Calculated properties

formula & space group & system & method & remark & result & measured \\
\hline
LaCo5 & P6/mmm & on the lattice of LaPt5 & PBEsol & - & total magnetic moment per atom 1.32 μB/atom & unstrained LaCo5 (CaCu5 type, P6/mmm): saturation moment per atom 1.18 μB \\
hafnium zirconium tantalum selenide (Hf$_{2}$ZrTaSe$_{8}$) & No. 10 & +1% [010] uniaxial strain, lateral dimensions fixed & PBE+D3(BJ) & - & calculated E$_{gap}$ 0.00 eV & - \\
strontium lead titanium oxide (SrPbTi$_{2}$O$_{6}$) & No. 121 & - & PBE & without LO-TO splitting & maximum zone-center phonon frequency (no LO-TO splitting) 774 cm-1 & - \\
TaMoCN & No. 25 & - & LDA & doubtful: it includes the strain energy of another functional's geometry & ΔE$_{f}$ -0.79 eV per atom & - \\